{"formula": "Ni2CuAl4", "sg": "R-3m", "case": "(10-11) surface, 10.4 Å film", "xc": "GGA-PBEsol", "surface energy [J/m2]": 1.97}
{"formula": "PdNi3Ga3Al", "sg": "R3", "case": "neutral C interstitial, 32-atom cell, from the pure elements", "xc": "r²SCAN+rVV10", "formation energy [eV]": 2.94}
{"formula": "Co₅Pd₃(112̄0)", "sg": "P3m1", "case": "thickness t = 6.5 Å", "xc": "HISS", "calculated band gap [eV]": 0.00}
{"formula": "KAg3ClF5", "sg": "Pm", "xc": "PET-MAD-S 1.6 (machine-learned potential)", "highest zone-centre vibration of the computed cell [cm⁻¹]": 437.6}
{"formula": "CuPS(010)", "sg": "Pnma", "case": "thickness t = 8.8 Å", "xc": "HSE06 hybrid DFT", "calculated band gap [eV]": 0.00}
{"formula": "Zr₂WVC₄(112̄0)", "sg": "R3m", "case": "thickness t = 7.9 Å", "xc": "r²SCAN+SOC", "density of states within about 0.2 eV of the Fermi level [states/eV per atom]": 0.364}
{"formula": "La₂PdCu₃Zn₄", "sg": "P4̄m2", "case": "Au at the Cu position (5-fold site), site fraction 1/12", "xc": "GGA-PBEsol", "substitution energy [eV]": -0.98}
{"formula": "Sc₂TeSe", "sg": "P6̄m2", "xc": "r2SCAN meta-GGA", "density of states within about 0.4 eV of the Fermi level [states/eV per atom]": 0.706}
{"formula": "cubic STO", "case": "Cu at the Ti position, site fraction 1/7", "xc": "r2SCAN meta-GGA", "net spin moment of the cell [μB]": 2.997, "largest spin moment on one atom [μB]": 0.984}
{"formula": "WP2", "sg": "Cmc21", "case": "Li substituting for W, 8.33% Li", "xc": "DFT-LDA", "density of states within about 0.4 eV of the Fermi level [states/eV per atom]": 0.228}
{"formula": "TaMoReS6", "case": "neutral S vacancy (next to 1 Re and 2 Ta) in a sheet, 27-atom cell", "xc": "r²SCAN+rVV10", "calculated widest gap near the Fermi level [eV]": 0.977, "calculated gap between filled and empty levels [eV]": 0.977}
{"formula": "UCo", "sg": "I213", "case": "(110) surface, 13.2 Å film", "xc": "SOGGA", "work function [eV]": 3.44}
{"formula": "Hg₈S₆TeSe", "sg": "Pm", "xc": "PET-OMat-S (machine-learned potential)", "formation energy [eV/atom]": -0.13}
{"formula": "Ta₃Ni₂", "sg": "I4/mmm", "case": "neutral Ta-site vacancy (14-fold site), simulation box of 25 atoms", "xc": "MS1", "density of states within about 0.4 eV of the Fermi level [states/eV per atom]": 0.798}
{"formula": "Sc₅RhPd₄", "sg": "P4/mmm", "xc": "r²SCAN+SOC", "remark": "doubtful: the k-mesh, or the interpolation on it, may be too coarse", "density of states within about 0.2 eV of the Fermi level [states/eV per atom]": 0.569}
{"formula": "CsCl-type LaAg", "sg": "Pm3̄m", "xc": "r2SCAN meta-GGA", "density of states within about 0.4 eV of the Fermi level [states/eV per atom]": 0.983}
{"formula": "Nb3In", "sg": "P4/mmm", "case": "(110) surface, 12.0 Å film", "xc": "HSE12s", "work function [eV]": 4.69}
{"formula": "Ba₃PbTi₂Nb₂O₁₂", "sg": "I4mm", "xc": "r2SCAN meta-GGA", "density [g/cm³]": 6.870, "mean distance to the nearest neighbour [Å]": 2.167, "lattice constant a [Å]": 5.718, "lattice constant c [Å]": 16.16, "mean distance from Pb to its 12 nearest neighbours [Å]": 2.864, "mean distance from Ba to its 12 nearest neighbours [Å]": 2.860}
{"formula": "In₂GaAl₂As₅(100)", "sg": "C2", "case": "thickness t = 18.5 Å", "xc": "r²SCAN+rVV10", "remark": "doubtful: it includes the strain energy of another functional's geometry", "surface energy [J/m2]": 1.15}
{"formula": "SrSc₂Te₄", "sg": "P2₁/m", "case": "Cl at the Te position (next to 3 Sc), site fraction 1/16", "xc": "r²SCAN+rVV10", "remark": "doubtful", "net spin moment of the cell [μB]": 0.111, "largest spin moment on one atom [μB]": 0.028}
{"formula": "BaNi3Ge2", "sg": "P63/mmc", "case": "In substituting for Ge, 1 in 12", "xc": "GGA-PBEsol", "density of states within about 0.4 eV of the Fermi level [states/eV per atom]": 0.662}
{"formula": "BaN₃Br", "sg": "P2₁/m", "xc": "r2SCAN meta-GGA", "onset of strong absorption (10 per μm) [eV]": 4.871, "reflectance at 589 nm [%]": 11.32, "refractive index at 589 nm": 2.014, "extinction coefficient at 589 nm": 0.000, "refractive index at 193 nm": 1.418, "extinction coefficient at 193 nm": 0.939}
{"formula": "MoTe₂ (molybdenum ditelluride)", "case": "Nb at the Mo position in a sheet, site fraction 1/12", "xc": "MS-B86bl", "remark": "doubtful: it includes the strain energy of another functional's geometry", "substitution energy [eV]": -0.46}
{"formula": "LaZnGa3", "sg": "I4mm", "case": "neutral La-on-Zn antisite, 25-atom cell, from the pure elements", "xc": "r²SCAN+SOC", "formation energy [eV]": 2.67}
{"formula": "Ba₂AlTe₄", "sg": "P2₁/m", "xc": "r2SCAN meta-GGA", "remark": "doubtful", "density of states within about 0.4 eV of the Fermi level [states/eV per atom]": 0.034}
{"formula": "Rb₂TaSBr₅", "sg": "I4mm", "xc": "r2SCAN meta-GGA", "calculated band gap [eV]": 2.02}
{"formula": "La₂Zn₂CdGa₂", "sg": "C2/m", "xc": "optB86b-vdW", "density of states within about 0.4 eV of the Fermi level [states/eV per atom]": 0.601}
{"formula": "Ti₄MoIr₅(110)", "sg": "P4/mmm", "case": "thickness t = 8.1 Å", "xc": "DFT-LDA", "work function [eV]": 4.05}
{"formula": "Sr₂ZnPAs(110)", "sg": "Cmc2₁", "case": "thickness t = 16.3 Å", "xc": "HSE06 hybrid DFT", "ionization potential [eV]": 3.00}
{"formula": "V₃Cr₃Mn₂", "sg": "Pmmm", "case": "neutral vanadium-site vacancy (site 2 of 3), simulation box of 32 atoms", "xc": "rev-vdW-DF2", "density of states within about 0.4 eV of the Fermi level [states/eV per atom]": 0.811}
{"formula": "LaNiAl4Ge2", "sg": "R-3m", "case": "neutral La vacancy, 32-atom cell", "xc": "HLE17", "density of states within about 0.4 eV of the Fermi level [states/eV per atom]": 0.439}
{"formula": "In₂Al₆AsSb₇", "sg": "P3m1", "case": "P at the Sb position (site 6 of 7), site fraction 1/28", "xc": "r2SCAN meta-GGA", "lattice constant a [Å]": 4.366, "lattice constant c [Å]": 28.76, "mean distance from the doped site to its 4 nearest neighbours [Å]": 2.518, "change in volume per atom [%]": -1.070}